{"compound": "atomic N adsorbed on bare Ge(111), with adatoms and rest atoms (2×2)", "system": "coverage 0.60 per nm²", "method": "r2SCAN+rVV10", "remark": "a bond of the surface opens", "Q_Bader(adsorbate), net [e]": -1.45, "vacuum level shift upon adsorption [eV]": 0.08, "absolute value of the Hirshfeld magnetic moment on the adsorbate [μ_B]": 0.02}
{"compound": "HCOOH adsorbed on Mo(321) precovered with 2.4 (Cp) per nm²", "system": "1.67 nm² cell", "method": "rev-vdW-DF2", "remark": "the layer has a lower arrangement that the search missed", "adsorbate net charge from Bader charge analysis [e]": -1.09, "change in surface work function after adsorption [eV]": 0.07, "highest unscaled harmonic adsorbate frequency ω_max [1/cm]": 3201}
{"compound": "TiCpCl adsorbed on Si/Ti-terminated C54-TiSi2(131) (axes a < b < c)", "method": "rev-vdW-DF2", "adsorbate net charge from Bader charge analysis [e]": 0.12, "adsorption-induced work function change at a coverage of one adsorbate per 1.11 nm² [eV]": -0.35, "highest unscaled harmonic adsorbate frequency ω_max [1/cm]": 3154}
{"compound": "Sn(NMe2)4 adsorbed on fluorinated anatase TiO2(101), with 5.2 terminal F and 5.2 bridging F per nm²", "system": "coverage 0.86 per nm², intact", "method": "r2SCAN+rVV10", "remark": "the gap nearly closes, so it's sensitive to the cell and method; at best metastable, as a reacted form is lower in r2SCAN+rVV10", "Q_Bader(adsorbate), net [e]": 0.87, "vacuum level shift upon adsorption [eV]": -2.16, "absolute value of the Hirshfeld magnetic moment on the adsorbate [μ_B]": 0.84}
{"compound": "AlH(CH3)/RhAl(110) adsorption system (Al/Rh-terminated, 7.9 CH3/nm² preadsorbed)", "system": "1.01 nm² cell", "method": "rev-vdW-DF2", "remark": "the surface itself rearranges; the layer rearranges into a higher form than its reference, and a lower one may exist", "adsorbate net charge from Bader charge analysis [e]": 0.87, "change in surface work function after adsorption [eV]": -0.27, "highest unscaled harmonic adsorbate frequency ω_max [1/cm]": 3009}
{"compound": "Si2Cl6 adsorbed on Co/Si-terminated CoSi(100) precovered with 2.6 acac per nm²", "system": "1.56 nm² cell, acac: acetylacetonate", "method": "rev-vdW-DF2", "adsorbate net charge from Bader charge analysis [e]": 0.00, "change in surface work function after adsorption [eV]": 0.15, "highest unscaled harmonic adsorbate frequency ω_max [1/cm]": 596}
{"compound": "atom of carbon bound to the aluminum-terminated (100) face of RuAl already covered with 11.2 CO units per square nanometer", "system": "1.07 nm² cell", "method": "rev-vdW-DF2", "remark": "an adsorbed state may be short-lived", "adsorbate net charge from Bader charge analysis [e]": -1.44, "change in surface work function after adsorption [eV]": -0.05, "highest unscaled harmonic adsorbate frequency ω_max [1/cm]": 726}
{"compound": "atomic B adsorbed on Rh(211) precovered with 10.3 B per nm²", "system": "1.07 nm² cell", "method": "rev-vdW-DF2", "adsorbate net charge from Bader charge analysis [e]": -0.01, "change in surface work function after adsorption [eV]": 0.02, "highest unscaled harmonic adsorbate frequency ω_max [1/cm]": 735}
{"compound": "CH3CH2O on Ru(0001) precovered with C10H14 (p-cymene) at 0.6 per nm²", "system": "1.59 nm² cell, cymene: p-cymene", "method": "rev-vdW-DF2", "adsorbate net charge from Bader charge analysis [e]": -0.49, "change in surface work function after adsorption [eV]": -0.31, "highest unscaled harmonic adsorbate frequency ω_max [1/cm]": 3007}
{"compound": "O3 adsorbed on Pt(111), with a quarter layer of O in fcc hollows (2×2)", "system": "coverage 0.94 per nm², intact", "method": "r2SCAN+rVV10", "remark": "at best metastable, as a reacted form is lower in r2SCAN+rVV10; a bond of the surface opens", "Q_Bader(adsorbate), net [e]": -0.65, "Φ(with adsorbate) − Φ(without adsorbate) [eV]": 0.38}
{"compound": "Cu(CH3C(O)CHC(CH2)O) adsorbed on Al/Cu-terminated η2-CuAl(001) (axes b < c < a)", "method": "rev-vdW-DF2", "adsorbate net charge from Bader charge analysis [e]": -1.81, "adsorption-induced work function change at a coverage of one adsorbate per 1.23 nm² [eV]": -0.49, "highest unscaled harmonic adsorbate frequency ω_max [1/cm]": 3097}
{"compound": "CO2 on NH-terminated θ-TaN(0001), a complete NH layer occupying the next N sites", "system": "coverage 1.12 per nm², intact", "method": "r2SCAN+rVV10", "remark": "an idealized termination", "Q_Bader(adsorbate), net [e]": -0.02, "Φ(with adsorbate) − Φ(without adsorbate) [eV]": 0.01}
{"compound": "CO adsorbed on Ru/Si-terminated CsCl-type RuSi(110) precovered with 6.2 CO per nm²", "system": "0.97 nm² cell", "method": "rev-vdW-DF2", "adsorbate net charge from Bader charge analysis [e]": -0.19, "change in surface work function after adsorption [eV]": 0.03, "highest unscaled harmonic adsorbate frequency ω_max [1/cm]": 1984}
{"compound": "AlH(CH3)2 on Al-terminated θ-CuAl2(001) with 6.8 preadsorbed I atoms per nm²", "system": "1.46 nm² cell", "method": "rev-vdW-DF2", "remark": "the surface itself rearranges; an adsorbed state may be short-lived", "adsorbate net charge from Bader charge analysis [e]": -0.08, "change in surface work function after adsorption [eV]": -0.02, "highest unscaled harmonic adsorbate frequency ω_max [1/cm]": 3026}
{"compound": "atomic Si adsorbed on Si-terminated tetragonal WSi2(112) precovered with 14.5 O per nm²", "system": "1.24 nm² cell", "method": "rev-vdW-DF2", "remark": "the surface itself rearranges; the layer rearranges into a lower form than its reference; may include a further rebuilding of the surface", "adsorbate net charge from Bader charge analysis [e]": -0.21, "change in surface work function after adsorption [eV]": -0.27, "highest unscaled harmonic adsorbate frequency ω_max [1/cm]": 449}
{"compound": "CHCH2CO/Ir(100) adsorption system", "method": "rev-vdW-DF2", "adsorbate net charge from Bader charge analysis [e]": -0.30, "adsorption-induced work function change at a coverage of one adsorbate per 1.19 nm² [eV]": -0.27, "highest unscaled harmonic adsorbate frequency ω_max [1/cm]": 2951}
{"compound": "freestanding MoSe2 monolayer with adsorbed O2", "system": "coverage 0.66 per nm², intact", "method": "r2SCAN+rVV10", "remark": "at best metastable, as a reacted form is lower in r2SCAN+rVV10", "Q_Bader(adsorbate), net [e]": -0.01, "vacuum level shift upon adsorption [eV]": -0.01, "absolute value of the Hirshfeld magnetic moment on the adsorbate [μ_B]": 1.99}
{"compound": "HBr on AlN(0001) covered by F at three-quarters of a monolayer, counted per top Al atom", "system": "coverage 1.00 per nm², intact", "method": "r2SCAN+rVV10", "remark": "the slab has an unscreened polarization field; at best metastable, as a reacted form is lower in r2SCAN+rVV10; a bond of the surface opens", "Q_Bader(adsorbate), net [e]": 0.03, "vacuum level shift upon adsorption [eV]": 0.59}
{"compound": "aniline adsorbed on bare α-Al2O3(1-102)", "system": "coverage 0.82 per nm², intact", "method": "r2SCAN+rVV10", "Q_Bader(adsorbate), net [e]": 0.00, "vacuum level shift upon adsorption [eV]": -0.77}
{"compound": "H_ad on the Si-terminated Mo3Si(110) slab already carrying 11.8 N adatoms per nm²", "system": "1.35 nm² cell", "method": "rev-vdW-DF2", "remark": "the surface itself rearranges; the layer rearranges into a higher form than its reference, and a lower one may exist; the layer has a lower arrangement that the search missed; may include a further rebuilding of the surface", "adsorbate net charge from Bader charge analysis [e]": -0.65, "change in surface work function after adsorption [eV]": -0.02, "highest unscaled harmonic adsorbate frequency ω_max [1/cm]": 2140}
{"compound": "MeOH adsorbed on β-Si3N4(10-10) with 4.5 NH2 and 4.5 NH per nm²", "system": "coverage 0.76 per nm², intact", "method": "r2SCAN+rVV10", "Q_Bader(adsorbate), net [e]": -0.05, "vacuum level shift upon adsorption [eV]": 0.15}
{"compound": "Co(tmeda)(CH3)Cl adsorbed on Co(0001)", "system": "tmeda: tetramethylethylenediamine", "method": "rev-vdW-DF2", "remark": "some starts fell apart, so it may be short-lived", "adsorbate net charge from Bader charge analysis [e]": -0.36, "adsorption-induced work function change at a coverage of one adsorbate per 1.33 nm² [eV]": -1.63}
{"compound": "BCl3/H-diamond(111) adsorption system (one H per top C atom)", "system": "coverage 1.14 per nm², intact", "method": "r2SCAN+rVV10", "Q_Bader(adsorbate), net [e]": -0.01, "vacuum level shift upon adsorption [eV]": -0.03}
{"compound": "SiBr4 adsorbed on H-terminated Si(111), with one H on each top Si atom", "system": "coverage 0.87 per nm², intact", "method": "r2SCAN+rVV10", "Q_Bader(adsorbate), net [e]": 0.00, "vacuum level shift upon adsorption [eV]": -0.04}
{"compound": "freestanding WS2 monolayer with adsorbed GeH4", "system": "coverage 0.72 per nm², intact", "method": "r2SCAN+rVV10", "Q_Bader(adsorbate), net [e]": 0.00, "vacuum level shift upon adsorption [eV]": -0.01}
{"compound": "SiMe3Cl adsorbed on GaN(10-10), with one NH2 on each top Ga and one H on each top N", "system": "coverage 1.01 per nm², intact", "method": "r2SCAN+rVV10", "Q_Bader(adsorbate), net [e]": -0.01, "vacuum level shift upon adsorption [eV]": 0.01}
{"compound": "CH3CH(CH2)CH3 adsorbed on Al-terminated Al3Ta(110) precovered with 17.2 Al per nm²", "system": "1.4 nm² cell", "method": "rev-vdW-DF2", "remark": "the surface itself rearranges", "adsorbate net charge from Bader charge analysis [e]": -0.72, "change in surface work function after adsorption [eV]": 0.00, "highest unscaled harmonic adsorbate frequency ω_max [1/cm]": 3001}
{"compound": "aniline adsorbed on bare WC(0001), ending in W", "system": "coverage 1.14 per nm², intact", "method": "r2SCAN+rVV10", "Q_Bader(adsorbate), net [e]": -1.00, "Φ(with adsorbate) − Φ(without adsorbate) [eV]": -1.62}
{"compound": "Co(EtCp)2 adsorbed on Si-terminated CoSi2(111) precovered with 5.4 Cl per nm²", "system": "1.49 nm² cell", "method": "rev-vdW-DF2", "remark": "includes a transfer of charge that depends on the cell, and is probably overstated", "adsorbate net charge from Bader charge analysis [e]": 0.70, "change in surface work function after adsorption [eV]": -1.34, "highest unscaled harmonic adsorbate frequency ω_max [1/cm]": 3154}
{"compound": "AsH3 adsorbed on bare TiN(111), ending in Ti", "system": "coverage 1.08 per nm², intact", "method": "r2SCAN+rVV10", "remark": "the slab's magnetism is unchecked; the slab's magnetism is probably much exaggerated; at best metastable, as a reacted form is lower in r2SCAN+rVV10", "Q_Bader(adsorbate), net [e]": -0.18, "Φ(with adsorbate) − Φ(without adsorbate) [eV]": -0.44, "absolute value of the Hirshfeld magnetic moment on the adsorbate [μ_B]": 0.16}
{"compound": "Al-terminated Ni2Al3(10-11) slab carrying adsorbed Al(CH3CH(CH2)CH3)(CH2CHCH2)", "method": "rev-vdW-DF2", "adsorbate net charge from Bader charge analysis [e]": -1.77, "adsorption-induced work function change at a coverage of one adsorbate per 1.21 nm² [eV]": 0.01, "highest unscaled harmonic adsorbate frequency ω_max [1/cm]": 2998}